Relaxed structures from a DFT study of Te on P's site at the In core of the 90° Shockley partial in InP (F-43m)

They can include metastable forms and reference structures, such as a clean host or a free molecule. Learned potentials proposed many of the starting structures, and made any amorphous part.

The defect in the dipole's cell (In288P287Te, charge +1), relaxed in r2SCAN:
576
Lattice="20.4103 -20.5032 0.021 22.9027 20.5032 -0.0398 0 0 16.707" pbc="T T T"
P 11.426 -10.682 0.037
P 21.14 -7.262 0.002
P 28.302 -7.267 -0.001
In 8.935 -6.38 0.031
In 23.55 -6.398 -0.001
In 30.7 -6.434 0.022
P 30.78 -3.867 0.008
P 37.684 -3.932 -0.001
P 16.519 -3.848 0.012
P 23.701 -3.838 -0.005
In 3.904 -2.976 0.038
In 18.96 -2.983 0.003
P 19.38 -0.449 -0.006
In 1.088 0.433 0.007
P 36.874 2.935 -0.007
P 22.079 2.992 -0.011
In 17.383 3.903 -0.007
In 24.495 3.865 -0.013
P 17.441 6.445 0.003
P 24.601 6.421 -0.006
P 31.884 6.357 0.042
In 34.31 7.238 -0.002
In 19.832 7.281 -0.005
In 27.019 7.262 0.001
P 12.646 9.792 -0.015
P 19.837 9.831 0.003
P 27.05 9.825 -0.004
In 15.04 10.626 0.032
In 22.23 10.69 -0.008
In 29.468 10.672 0.012
P 22.172 13.247 -0.014
P 29.431 13.239 -0.005
In 17.385 14.024 -0.004
In 24.573 14.099 -0.017
P 24.413 16.654 -0.03
In 19.626 17.494 -0.031
P 8.852 -3.818 0.06
P 3.512 -0.437 0.075
In 8.184 0.445 0.063
In 31.867 3.777 0.115
P 15.001 13.173 0.088
In 14.558 0.598 0.193
In 33.18 -3.089 0.288
P 33.929 -0.618 0.902
In 12.068 0.602 1.46
P 36.001 -0.631 1.742
P 12.757 -3.717 1.926
In 12.675 -6.296 2.031
P 30.054 -0.499 2.006
In 25.398 0.446 1.99
In 40.834 0.451 2.041
P 11.428 3.04 2.012
In 6.749 3.908 2.037
In 13.791 3.945 2.045
In 9.064 7.284 2.028
P 22.826 20.059 2.05
P 17.618 -17.504 2.089
In 20.028 -16.644 2.095
P 19.91 -14.092 2.092
P 27.079 -14.052 2.066
In 15.03 -13.267 2.099
In 22.316 -13.237 2.091
P 15.039 -10.686 2.096
P 22.285 -10.682 2.086
P 29.446 -10.679 2.075
In 31.857 -9.9 2.087
In 10.215 -9.768 2.119
In 17.468 -9.825 2.096
In 24.685 -9.821 2.085
P 31.841 -7.362 2.092
P 17.523 -7.259 2.102
P 24.722 -7.267 2.084
P 10.233 -7.178 2.106
In 19.951 -6.404 2.093
In 27.121 -6.423 2.083
P 27.231 -3.865 2.074
P 5.209 -3.813 2.11
P 20.115 -3.845 2.102
In 36.506 -3.144 2.101
In 22.538 -2.966 2.081
In 29.625 -3.041 2.093
In 15.291 -2.921 2.059
P 15.915 -0.437 2.114
P 22.959 -0.426 2.058
In 4.769 0.44 2.136
In 18.291 0.429 2.106
P 4.387 2.984 2.07
P 18.512 2.985 2.08
P 25.714 2.994 2.062
In 35.543 3.717 2.081
In 28.167 3.824 2.073
In 20.905 3.855 2.082
P 35.51 6.314 2.073
P 21.006 6.412 2.085
P 28.245 6.393 2.082
P 13.841 6.477 2.08
In 30.677 7.236 2.134
In 16.246 7.263 2.093
In 23.405 7.28 2.084
P 16.242 9.807 2.115
P 23.434 9.839 2.082
P 30.706 9.82 2.099
In 18.631 10.66 2.093
In 25.842 10.696 2.083
P 18.578 13.212 2.094
P 25.804 13.259 2.074
In 20.961 14.084 2.077
In 28.215 14.129 2.086
P 20.817 16.639 2.061
In 23.197 17.513 2.059
In 34.221 -6.542 2.222
In 7.632 -2.908 2.176
P 7.225 -0.371 2.26
P 33.034 2.883 2.252
P 34.16 -4.004 2.409
In 32.354 0.415 2.653
P 12.325 -0.414 3.853
In 28.835 0.429 4.037
In 37.075 0.425 3.991
In 11.654 -2.875 4.088
P 26.453 -0.439 4.129
P 39.553 -0.438 4.056
P 14.928 2.975 4.117
P 36.846 2.968 4.149
P 7.875 3.11 4.141
In 39.283 3.84 4.13
In 10.267 3.943 4.11
P 10.256 6.483 4.117
P 24.423 16.649 4.143
In 19.619 17.526 4.134
P 21.223 -17.515 4.181
In 23.622 -16.654 4.183
P 16.275 -14.104 4.18
P 23.503 -14.102 4.178
In 18.696 -13.247 4.178
In 25.897 -13.244 4.171
P 11.423 -10.68 4.195
P 18.68 -10.688 4.177
P 25.852 -10.695 4.173
In 28.249 -9.871 4.167
In 13.836 -9.766 4.172
In 21.093 -9.831 4.175
P 21.145 -7.273 4.173
P 28.248 -7.33 4.173
P 13.862 -7.18 4.152
In 30.659 -6.594 4.186
In 16.317 -6.364 4.181
In 23.55 -6.404 4.17
In 9.027 -6.239 4.196
P 30.64 -4.071 4.166
P 37.69 -3.907 4.205
P 16.438 -3.801 4.187
P 23.699 -3.849 4.165
P 9.072 -3.632 4.203
In 3.92 -2.986 4.186
In 18.91 -2.962 4.176
In 26.101 -2.986 4.161
P 3.525 -0.445 4.176
P 19.374 -0.433 4.231
In 1.121 0.439 4.151
In 14.725 0.406 4.19
In 21.804 0.439 4.174
P 29.36 2.948 4.183
P 22.093 2.99 4.163
In 17.317 3.833 4.16
In 24.51 3.858 4.154
P 17.409 6.39 4.179
P 24.618 6.421 4.164
P 31.881 6.351 4.244
In 19.804 7.249 4.172
In 34.31 7.234 4.164
In 12.653 7.29 4.167
In 27.035 7.28 4.166
P 12.638 9.828 4.173
P 19.825 9.805 4.177
P 27.079 9.851 4.165
In 15.047 10.612 4.211
In 22.219 10.675 4.171
In 29.498 10.731 4.176
P 22.166 13.233 4.164
P 29.506 13.315 4.16
In 17.386 14.041 4.188
In 24.564 14.094 4.158
In 31.851 3.771 4.334
P 15.021 13.151 4.264
In 8.354 0.595 4.385
In 32.925 -3.127 4.489
P 32.254 -0.637 5.129
In 10.845 0.594 5.643
P 30.177 -0.633 5.949
P 36.117 -0.503 6.137
In 40.805 0.435 6.145
P 20.123 -3.85 6.245
In 29.585 -3.127 6.239
In 7.6 -2.914 6.236
In 25.369 0.461 6.245
P 11.435 3.039 6.172
In 20.897 3.842 6.247
In 13.826 3.861 6.218
In 28.133 3.855 6.244
P 13.835 6.415 6.237
In 9.065 7.28 6.217
P 25.795 13.242 6.243
In 20.962 14.092 6.248
In 28.204 14.107 6.234
P 20.815 16.651 6.223
In 23.197 17.525 6.22
P 22.835 20.075 6.191
P 17.594 -17.516 6.261
In 20.011 -16.658 6.265
P 19.899 -14.101 6.27
P 27.079 -14.058 6.272
In 15.072 -13.223 6.267
In 22.308 -13.247 6.267
P 15.056 -10.656 6.253
P 22.277 -10.69 6.267
P 29.447 -10.679 6.259
In 31.851 -9.877 6.287
In 10.217 -9.771 6.279
In 17.484 -9.816 6.261
In 24.676 -9.829 6.26
P 17.536 -7.257 6.251
P 24.708 -7.276 6.263
P 31.841 -7.338 6.299
P 10.233 -7.181 6.278
In 27.11 -6.451 6.264
In 19.961 -6.404 6.259
In 12.674 -6.297 6.263
P 27.194 -3.898 6.261
P 5.19 -3.842 6.262
P 12.746 -3.712 6.271
In 36.498 -3.051 6.277
In 22.544 -2.975 6.253
In 15.26 -2.908 6.295
P 6.981 -0.429 6.315
P 22.965 -0.437 6.259
In 4.611 0.434 6.294
In 18.138 0.435 6.304
P 4.378 2.989 6.257
P 18.491 2.98 6.253
P 25.695 3.006 6.252
In 35.636 3.84 6.278
In 6.751 3.899 6.251
P 21.002 6.402 6.257
P 28.234 6.416 6.262
P 35.559 6.4 6.251
In 16.23 7.245 6.268
In 23.404 7.267 6.251
In 30.664 7.263 6.307
P 16.238 9.794 6.296
P 23.431 9.827 6.256
P 30.702 9.839 6.269
In 18.63 10.646 6.264
In 25.84 10.681 6.252
P 18.586 13.197 6.266
In 34.232 -6.532 6.368
P 15.676 -0.375 6.408
P 33.217 2.939 6.432
P 34.184 -3.988 6.487
In 33.84 0.463 6.825
P 10.567 -0.421 8.029
In 29.134 0.434 8.191
In 37.354 0.403 8.169
In 25.892 -13.201 8.347
P 25.872 -10.653 8.35
In 13.85 -9.805 8.349
In 28.276 -9.821 8.345
P 13.902 -7.232 8.323
In 16.347 -6.401 8.346
P 8.854 -3.817 8.329
P 16.523 -3.848 8.319
P 23.701 -3.838 8.347
In 3.912 -2.974 8.334
In 18.962 -2.982 8.34
In 26.107 -2.96 8.342
In 11.273 -2.876 8.25
P 39.739 -0.453 8.28
P 19.381 -0.448 8.339
P 26.65 -0.433 8.259
In 21.784 0.444 8.326
P 36.874 2.936 8.346
P 7.935 3.006 8.318
P 22.08 2.992 8.34
P 29.394 2.976 8.311
P 15.011 3.114 8.331
In 10.301 3.906 8.27
In 17.388 3.906 8.346
In 24.495 3.866 8.339
In 39.287 3.854 8.324
P 10.255 6.449 8.298
P 24.601 6.421 8.346
In 34.309 7.238 8.342
In 12.658 7.253 8.323
In 19.834 7.283 8.347
P 12.646 9.793 8.338
P 27.05 9.825 8.347
In 22.231 10.691 8.343
P 22.174 13.249 8.338
P 29.432 13.24 8.331
In 17.386 14.024 8.349
In 24.575 14.101 8.329
P 24.419 16.656 8.308
In 19.627 17.494 8.322
P 21.21 -17.517 8.356
In 23.604 -16.648 8.356
P 16.278 -14.09 8.36
P 23.507 -14.092 8.355
In 18.699 -13.236 8.36
P 11.426 -10.682 8.363
P 18.675 -10.675 8.357
In 21.091 -9.822 8.354
P 21.14 -7.262 8.354
P 28.302 -7.267 8.354
In 8.937 -6.379 8.358
In 23.55 -6.398 8.352
In 30.7 -6.434 8.376
P 30.779 -3.867 8.363
P 37.684 -3.931 8.353
P 3.514 -0.436 8.413
In 1.089 0.433 8.352
In 8.181 0.444 8.368
P 17.444 6.447 8.356
P 31.884 6.357 8.391
In 27.02 7.263 8.353
P 19.838 9.833 8.356
In 15.04 10.626 8.384
In 29.469 10.673 8.359
P 15.002 13.174 8.441
In 14.576 0.601 8.536
In 31.867 3.777 8.467
In 33.18 -3.089 8.643
P 33.93 -0.618 9.256
In 12.082 0.621 9.778
P 36.001 -0.63 10.096
P 12.826 -3.726 10.225
In 7.487 -2.838 10.275
In 25.397 0.446 10.342
P 17.618 -17.504 10.442
In 20.027 -16.644 10.446
P 19.909 -14.091 10.445
P 27.081 -14.06 10.421
In 22.315 -13.236 10.443
P 15.039 -10.688 10.445
P 22.284 -10.681 10.44
P 29.447 -10.681 10.429
In 31.857 -9.901 10.44
In 17.467 -9.825 10.447
In 24.685 -9.821 10.441
P 31.841 -7.363 10.446
P 24.721 -7.266 10.438
P 10.254 -7.21 10.421
In 19.953 -6.403 10.443
In 27.12 -6.423 10.438
In 12.7 -6.308 10.387
P 27.229 -3.865 10.429
P 5.148 -3.832 10.445
P 20.112 -3.843 10.447
In 22.536 -2.966 10.431
In 29.623 -3.041 10.448
In 15.36 -2.922 10.382
P 30.053 -0.499 10.359
P 22.958 -0.426 10.409
In 40.836 0.451 10.393
P 4.381 2.996 10.421
P 11.432 3.046 10.361
P 18.518 2.99 10.434
P 25.714 2.993 10.414
In 35.542 3.717 10.433
In 28.166 3.821 10.425
In 6.752 3.899 10.387
In 20.91 3.858 10.434
In 13.795 3.952 10.394
P 35.508 6.315 10.421
P 21.007 6.414 10.438
P 28.243 6.389 10.434
P 13.842 6.482 10.432
In 9.064 7.282 10.381
In 16.248 7.267 10.444
In 23.406 7.279 10.437
P 23.431 9.839 10.435
P 30.705 9.813 10.448
In 18.633 10.662 10.446
In 25.839 10.691 10.433
P 18.58 13.214 10.448
P 25.799 13.255 10.425
In 20.963 14.086 10.429
In 28.213 14.109 10.413
P 20.824 16.641 10.412
In 23.205 17.516 10.402
P 22.831 20.061 10.399
In 15.03 -13.269 10.45
In 10.225 -9.803 10.454
P 17.524 -7.257 10.45
In 36.508 -3.144 10.456
P 15.931 -0.429 10.463
In 18.306 0.434 10.456
In 4.748 0.457 10.474
In 30.677 7.229 10.484
P 16.243 9.811 10.468
In 34.221 -6.543 10.576
P 7.209 -0.332 10.584
P 33.033 2.883 10.604
P 34.161 -4.004 10.763
In 32.353 0.414 11.007
P 12.369 -0.327 12.204
In 37.076 0.426 12.345
In 12.036 -2.803 12.439
P 39.556 -0.437 12.409
In 28.834 0.427 12.391
P 21.219 -17.514 12.534
In 23.615 -16.649 12.537
P 16.274 -14.103 12.533
P 23.502 -14.099 12.532
In 18.695 -13.246 12.532
In 25.899 -13.249 12.525
P 11.424 -10.687 12.549
P 18.677 -10.686 12.53
P 25.852 -10.698 12.527
In 28.249 -9.873 12.521
In 13.839 -9.779 12.526
In 21.092 -9.829 12.529
P 21.142 -7.271 12.527
P 28.247 -7.332 12.527
P 13.876 -7.189 12.505
In 30.659 -6.595 12.54
In 9.026 -6.503 12.549
In 16.331 -6.363 12.535
In 23.548 -6.403 12.524
P 30.64 -4.071 12.519
P 16.452 -3.799 12.542
P 23.692 -3.847 12.519
In 3.903 -2.965 12.538
In 18.923 -2.961 12.53
In 26.096 -2.986 12.514
P 3.529 -0.428 12.53
P 26.451 -0.44 12.482
In 1.117 0.44 12.505
In 14.775 0.445 12.545
In 21.808 0.439 12.528
P 29.359 2.947 12.537
P 14.943 3.004 12.471
P 22.094 2.989 12.518
P 36.846 2.97 12.503
P 7.874 3.084 12.492
In 17.333 3.848 12.515
In 39.284 3.84 12.484
In 10.263 3.936 12.461
In 24.51 3.853 12.507
P 17.414 6.402 12.533
P 24.613 6.415 12.518
P 10.254 6.476 12.47
In 34.311 7.226 12.517
In 12.652 7.287 12.52
In 19.809 7.255 12.526
In 27.03 7.266 12.52
P 12.638 9.825 12.527
P 19.827 9.81 12.53
P 27.062 9.835 12.519
In 22.22 10.678 12.524
In 29.482 10.689 12.53
P 22.168 13.236 12.517
P 29.465 13.277 12.513
In 17.387 14.041 12.542
In 24.566 14.094 12.512
P 24.418 16.65 12.496
In 19.625 17.527 12.487
P 37.695 -3.906 12.558
Te 9.103 -3.596 12.567
P 19.378 -0.43 12.586
P 31.88 6.348 12.598
In 15.046 10.612 12.564
P 15.021 13.151 12.618
In 8.373 0.566 12.731
In 31.85 3.768 12.687
In 32.925 -3.127 12.842
P 32.253 -0.637 13.482
In 10.852 0.587 14.022
P 30.176 -0.633 14.303
P 36.118 -0.503 14.49
In 40.807 0.435 14.5
P 11.43 3.038 14.527
P 22.838 20.076 14.548
P 17.594 -17.516 14.616
In 20.011 -16.657 14.621
P 19.899 -14.101 14.623
P 27.081 -14.069 14.624
In 15.072 -13.224 14.622
In 22.307 -13.246 14.622
P 15.055 -10.657 14.611
P 22.276 -10.689 14.62
P 29.448 -10.682 14.612
In 31.851 -9.879 14.641
In 17.483 -9.815 14.617
In 24.675 -9.829 14.612
P 17.537 -7.255 14.611
P 24.707 -7.276 14.616
In 27.109 -6.451 14.617
In 19.962 -6.402 14.615
In 12.698 -6.313 14.615
P 5.117 -3.864 14.636
P 27.192 -3.898 14.614
P 20.118 -3.848 14.609
In 29.583 -3.128 14.592
In 36.499 -3.051 14.629
In 22.541 -2.975 14.61
P 22.964 -0.437 14.615
In 25.368 0.46 14.6
P 4.372 3 14.613
P 18.495 2.983 14.608
P 25.695 3.004 14.608
In 20.9 3.843 14.603
In 35.636 3.841 14.633
In 6.755 3.886 14.606
In 13.824 3.86 14.576
In 28.132 3.852 14.599
P 13.833 6.415 14.591
P 21.002 6.403 14.612
P 28.233 6.412 14.617
P 35.557 6.401 14.609
In 16.229 7.246 14.623
In 9.065 7.276 14.571
In 23.404 7.265 14.606
P 23.427 9.825 14.61
P 30.701 9.831 14.627
In 18.63 10.646 14.619
In 25.836 10.674 14.609
P 18.587 13.198 14.62
P 25.789 13.236 14.598
In 20.963 14.093 14.602
In 28.201 14.084 14.614
P 20.819 16.652 14.579
In 23.201 17.527 14.581
In 10.227 -9.807 14.652
P 31.841 -7.34 14.652
P 10.254 -7.214 14.67
In 34.232 -6.533 14.721
P 12.809 -3.721 14.675
In 15.321 -2.904 14.678
P 6.97 -0.375 14.695
In 18.147 0.439 14.663
In 4.588 0.45 14.665
In 30.663 7.255 14.663
P 16.238 9.794 14.65
P 34.185 -3.989 14.839
P 15.685 -0.365 14.77
P 33.217 2.939 14.786
In 7.435 -2.851 14.86
In 33.84 0.462 15.177
P 10.564 -0.428 16.391
In 29.134 0.434 16.545
In 37.354 0.403 16.522
In 11.272 -2.882 16.625
P 39.739 -0.453 16.634
P 26.65 -0.433 16.614
In 10.301 3.905 16.63
P 21.21 -17.517 16.711
In 23.605 -16.648 16.719
P 16.278 -14.09 16.716
P 23.507 -14.092 16.71
In 18.699 -13.236 16.714
In 25.893 -13.202 16.697
P 18.675 -10.675 16.711
P 25.872 -10.654 16.7
In 13.85 -9.805 16.709
In 21.091 -9.822 16.709
In 28.276 -9.821 16.697
P 13.902 -7.233 16.688
In 16.347 -6.4 16.706
In 26.107 -2.96 16.696
In 21.782 0.444 16.684
P 7.935 3.006 16.682
P 29.394 2.975 16.666
P 15.005 3.109 16.687
In 39.287 3.854 16.679
P 10.255 6.448 16.653
In 12.657 7.252 16.679
